DFT results

| formula | space group | case | method | remark | result | observed |
|---|---|---|---|---|---|---|
| In4 S1 Se1 Te2 | Pm | isolated sheet, layer count 2 | HSE06@PBE | doubtful | ionisation energy 5.33 eV | - |
| bcc Fe | Im-3m | - | GGA-PBE | - | magnetic moment per atom 2.20 μ_B/atom | saturation moment per atom 2.2 μB (bcc, 0 K) |
| ordered Ge0.5Si2.5N4 | I-4 | neutral N vacancy (next to 1 Ge and 2 Si), 28-site supercell | GGA-PBEsol | - | calculated largest spacing between adjacent energy levels near the Fermi level 1.254 eV; calculated energy gap between occupied and unoccupied states 0.161 eV | - |
| Na1 S2 Y1(11-20) | R-3m | 8.0 Å thick film | r²SCAN | - | ionisation energy 5.21 eV | - |
| low-temperature covellite (CuS) | - | (001) face, 21.9 Å thick film | GGA-PBE | - | E_surf 0.55 J/m² | - |
| Hf1 O8 Si2 Sn1 | Imm2 | - | r²SCAN | - | average electron effective mass 0.36 mₑ | - |
| Nb1 O8 Ta2 Ti1 | P-1 | - | MACE-MPA-0 (machine-learned potential) | - | Debye temperature derived from elastic moduli 468.0 K | - |
| ordered IrGe0.5Si0.5(100) | P21 | 14.5 Å thick film | GGA-PBE | - | calculated bandgap 0.00 eV | - |
| Co1 Fe2 Ni1 | Pmmm | - | GGA-PBE | - | frequency of the lowest Γ-point optical mode (negative values denote imaginary frequencies) 129.3 1/cm | - |
| Rh3 Te4(001) | C2/m | 11.8 Å thick film | AM05 | doubtful: it includes the strain energy of another functional's geometry | E_surf 1.06 J/m² | - |
| Cl1 I1 Ni1 | R3m | - | optB88-vdW | - | maximum site-projected spin moment 1.341 μ_B | - |
| GaAlN2 | P3m1 | B substituting for Ga, 1 in 9 | DFT-LDA | doubtful: it includes the strain energy of another functional's geometry | substitution energy E_sub -0.03 eV | - |
| Ge1 Sb2 Sn1 Te5(010) | Cm | 9.3 Å thick film | DFT-LDA | - | E_vac − E_F 4.79 eV | - |
| 3C-Ag | - | Mn on a lattice site, substituted fraction x = 1/27 | GGA-PBEsol | doubtful | average DOS within approximately ±0.4 eV of the Fermi level 0.290 states/eV per atom | - |
| Ge1 Ni4 Si3 Ti4 | P-43m | - | MACE-MPA-0+D3(BJ) (machine-learned potential) | - | ΔH_f -0.72 eV/atom | - |
| Mg3Au | P63/mmc | (0001) surface, 12.8 Å film | GGA-PBE | doubtful | average DOS within approximately ±0.2 eV of the Fermi level 0.345 states/eV per atom | - |